First-principles data

With r2SCAN+rVV10 with HSE06 band edges, we obtain for a P6₃/mmc Dy(10-10) contact on Fddd SrN₆(001) (remark: this method failed a lab check: a barrier's change between two metals on one substrate; 4f levels left out) an n-type SBH of 0.379 eV and a p-type SBH of 4.53 eV.